Simulation summary

With GGA-PBEsol, we obtain for NiSi (nickel monosilicide) (space group #62) (MnP-type, b < a < c, uniaxial tension along [010], all other stress components relaxed) (remark: the same calculation in r2SCAN missed its lab check; not well converged with the k-mesh, so an early peak may not be real) a theoretical tensile strength, taken at the first true-stress peak of 12.5 GPa.

With r²SCAN+rVV10, we obtain for HexSH adsorbed on bare Co(0001) (molecular adsorbate, areal density 0.68 nm⁻²) (remark: this method missed its lab check; at best metastable, as a reacted form is lower in r2SCAN+rVV10) an E_ads (negative for stable adsorption) of -1.82 eV.

With r²SCAN, we obtain for Ge on Al's site next to N on O's site in α-Al2O3 (space group R-3c) (charge 0) (remark: such values missed their lab check) a defect-induced change in the 1s binding energy of one oxygen atom 3.3 Å from the center of the defect (initial-state model, relative to the perfect crystal) of -0.20 eV and a defect-induced change in the 1s binding energy of one oxygen atom 3.4 Å from the center of the defect (initial-state model, relative to the perfect crystal) of -0.20 eV.

With ωB97M-V/SMD//B3LYP-D4, we obtain for the third transition state in the aqueous cleavage of the Si-F bond of Si(OSiH3)3-F (a cluster model of fluorinated SiO2) by water (helped by F⁻) (3 further explicit waters, etchant at 1 mol/L, associative path; at this point: Si-F breaks) a Si-F Wiberg bond order (bond to the leaving group) of 0.20, a q_IAO(central Si) of 1.90 e and a q_IAO(leaving F) of -0.65 e.